First-principles data

* C13H13ClN4O (space group P-1, No. 2): r2SCAN+rVV10 G 6.6 GPa, Young's modulus 16.9 GPa, Poisson's ratio (μ) 0.28, calculated density 1.52 g cm⁻³, bulk modulus under hydrostatic loading 11.9 GPa, elastic anisotropy index Aᵁ 2.4
* Cu3InMg2 (space group P63/mmc, No. 194): DFT-r2SCAN reflectance dip wavelength 700 nm, reflectance R(λ_dip) 68 %
* AuGa3Sn4Sr2 (space group P-4m2, No. 115): DFT-r2SCAN B0 52 GPa
* Li2AgVCl6 (space group R3): r2SCAN + SOC magnetic anisotropy constant K -0.087 MJ/m³, magnetic anisotropy ΔE -0.11 meV per magnetic atom, spin magnetization 0.11 T
* BCoO3 (space group R-3c, No. 167): DFT-r2SCAN r²SCAN bandgap excluding SOC 1.21 eV
* Ti4TaN4 (space group I4/m): DFT-r2SCAN mean net atomic charge of Ti from Bader analysis 1.64 e, mean net atomic charge of Ta from Bader analysis 0.95 e, mean net atomic charge of N from Bader analysis -1.87 e
* C13H9NO2 (space group P21, No. 4): r2SCAN+rVV10 electric field gradient Vzz at N -3.87 ×10²¹ V/m², EFG asymmetry parameter η at the N site 0.16, absolute value of the nuclear quadrupole coupling constant of nitrogen 1.91 MHz, N NQR frequency ν_NQR (highest line) 1.51 MHz
* BaCrO4Rb (space group Pnma, No. 62): r2SCAN+U m*h,b 2.3 mₑ, hole effective mass along c 5.0 mₑ, hole effective mass along a 7.6 mₑ